Simulation summary

MgS [F-43m] by r²SCAN+rVV10 => static dielectric constant ε0 6; vs measured: MgS (rock salt, Fm-3m): static permittivity = 11
InGeHSe4 [P2], element: Se by r²SCAN, with a core hole => site-averaged selenium 3d5/2 XPS binding energy calculated with a core hole 53.83 eV, site-to-site spread in Se 3d5/2 binding energy (max − min) 2.34 eV